[r²SCAN+rVV10] Si(111)-(2×2) with adatoms, clean, reaction Si3H8(g) → Si2H5* + SiH3* (dissociative adsorption; Si2H5 goes to the Si adatom and SiH3 to the Si rest atom) at an adatom and the nearest rest atom (bare Si and bare Si), 1.54 nm² supercell (remark: its k-points omit Γ, so the gap may be too wide): E_HOMO − E_vac of the slab before the reaction step = -5.13 eV, slab ε_LUMO referenced to the vacuum level (before reaction) = -4.34 eV
[r²SCAN with semicore states] amorphous In-Ga-Zn-O (In:Ga:Zn = 3:1:1), O atom (bonded to 2 In and 1 Ga at 1.84 to 2.18 Å), defect-free, melt-quenched sample 6 (remark: such values missed their lab check; a learned potential made the glass): ¹⁷O QCC (C_Q) = 3.78 MHz
[DFT-r2SCAN] Ag at the (101̄3)[12̄10] symmetric tilt boundary in hexagonal close-packed Ru, 1.5 solutes per nm² of boundary (remark: this method missed its lab check): strongest-binding-site segregation energy, relative to the most stable site in bulk Ru (negative if bound) = -0.74 eV
[ωB97M-V//ωB97X-D3(BJ)] vapor-phase ligand metathesis of SiHCl₃ with GeH₄ giving SiH₂Cl₂ and GeH₃Cl (remark: not checked against measurements): activation enthalpy at 298 K relative to the separated reactants on the singlet surface = 198.1 kJ/mol
[r²SCAN+rVV10] hydroxylated (101) face of α-cristobalite SiO₂ with 4.9 OH nm⁻² present as single silanols, loss peak (mostly the Si-O stretch of O bonded to Hf and Si) in the infrared difference spectrum (after less before, reacting groups only, field normal to the surface, 20 cm-1 line width) of the step O-HfCl3* + MeOH → O-HfCl2(OMe)* + HCl (earlier: HfCl4 binds at O-H and loses Cl as HCl), cell area 1.6 nm² (remark: such values missed their lab check in r2SCAN+rVV10; the product may have lower forms): wave number (harmonic) = 1027 1/cm
[PBEsol on HSE06 geometries] wurtzite AlN (space group P63mc), Hf on Al's site next to S on N's site, charge +1, spin 1/2, about Cs symmetry, nucleus: Al with 3 N at 1.85 to 1.86 Å and 1 S at 2.21 Å, 3.75 Å from the atom with the most spin, mean of 2 alike: ²⁷Al quadrupolar coupling constant = 11.9 MHz, N↑ − N↓ in the atom's Voronoi cell = 0.009 electrons
[LC-ωPBE-D3(BJ)/SMD//B3LYP-D4] Si-O bond breaking by H2O, with assistance from NH₃, in the water-solvated Si(OSiH₃)₃-OH cluster model of SiO₂, 1 M etchant, 3 more waters treated explicitly, associative channel, distinct from the lowest-lying path found (remark: this method missed its lab check): largest free energy barrier at 25 °C measured from the reactants or any preceding minimum = 67.2 kJ/mol
[r²SCAN-D4/SMD//B3LYP-D4] Si–Ge bond oxidation in Si(GeH₃)₃-GeH₃ (SiGe model cluster) by aqueous ClO⁻, 3 extra explicit waters, c(etchant) = 1 mol/L, oxidation in one step (remark: this method missed its lab check; the change with temperature is unreliable; only the oxidant's O transfer was searched, and its Cl transfer may be much faster; ωB97M-V's barriers for Ge and SiGe are far above those from measured etch rates): log10 of the per-bond transition state theory rate in s⁻¹ at 80 °C in 1 M etchant = 5.0
[DFT-r2SCAN] hafnium oxide (space group Pca2₁, no. 29), C-on-O substitution next to a Si-on-Hf substitution, charge +4, at a 4-fold site of O, C1 symmetry, atom: the defect's C, with 2 O and 1 Si as neighbours: Einstein wavenumber ν̃_E in the stiffest direction with the remaining atoms held fixed = 1211 1/cm, ν̃_E (intermediate-stiffness axis, all other atoms fixed) = 1167 1/cm, ν̃_E (softest axis, all other atoms fixed) = 595 1/cm
[ωB97M-V//ωB97X-D3(BJ)] reactant complex (RC) for the ligand-exchange reaction ScH₂Br + SiH₄ → ScH₃ + SiH₃Br in the gas phase, 2S+1 = 1 (remark: not checked against measurements): H(298 K) − ΣH(free reactants, 298 K) = -31.9 kJ/mol
[DFT-PBEsol] polar orthorhombic (Pca21) ZrO2 with Sr on 3.12% of the cation sites and Nb on 6.25% of the cation sites, stress-free, one quasi-random Zr29Nb2SrO64 cell, lowest unconstrained path found for polarization reversal in 32 formula units (remark: not checked against measurements): activation barrier for ferroelectric switching = 29.1 meV per formula unit
[DD-PBE0 on HSE06 geometries] gallium nitride, Zn-on-Ga substitution next to an interstitial F atom, charge -1, spin 1/2, about Cs symmetry, nucleus: Ga with 4 N at 1.95 to 1.96 Å, 2.68 Å from the atom with the most spin (remark: the isotropic part lacks core polarization): gallium-69 contact hyperfine constant = -24.8 MHz, ⁶⁹Ga anisotropic hyperfine parameter b (A∥ = a + 2b) = 0.77 MHz